First-principles data

According to r²SCAN, the recoil ejection of AlF from the surface of F/Al(110) at a coverage of 8.9 atoms/nm² (kick along the outward normal to the group AlF as a whole, which has 4 Al-F and 1 Al-Al bonds to the surface and whose Al lies 1.43 Å below the highest atom, 0.90 nm² cell at 0 K) has a pre-kick mean Al-F bond length to the surface of 1.81 Å, a length of its Al-Al bond to the surface (before the kick) of 2.87 Å, an intra-group Al-F bond length in the unkicked structure of 1.63 Å, a total Bader charge of the group before recoil of 1.70 e, a Bader partial charge on the recoil aluminum atom before it is kicked of 2.53 e and an avg. Bader charge (bonded Al neighbors, pre-kick) of 2.53 e.